Calculated properties

When the reaction Co(EtCp)2(g) + Al(CH3)3(g) → CoAl(s) + 19/9 cyclo[C(CHCH3)CHCHCHCH](g) + 11/18 H2(g) + 20/9 CH4(g) is calculated with ωB97M(2) with measured sublimation enthalpies and rev-vdW-DF2's formation energy of the solid (remark: the same calculation in ωB97M-V missed its lab check), the reaction enthalpy at 298 K is 1.27 eV. We ran CCSD(T) with measured sublimation enthalpies on the reaction Ni(acac)2(g) + 23/2 O2(g) → Ni(s) + 10 CO2(g) + 7 H2O(g) (acac: acetylacetonate) and found that its reaction enthalpy at 298 K is -50.32 eV. We ran CCSD(T) with measured sublimation enthalpies and rev-vdW-DF2's formation energy of the solid on the net deposition reaction TiBr₄ (g) + 6 SiH₂I₂ (g) -> TiSi₂ (s) + 4 SiBrI₃ (g) + 6 H₂ (g) and found that its reaction enthalpy at 298 K is -0.69 eV. We ran ωB97M-V with measured sublimation enthalpies on the reaction of Ru(CH₂CHCHCH₂)(CO)₃ gas with 4 HCHO gas to form solid ruthenium, 2 C₂H₂(g), 7 CO(g) and 5 H₂(g) (remark: this method missed its lab check) and found that its reaction enthalpy at 298 K is 5.16 eV.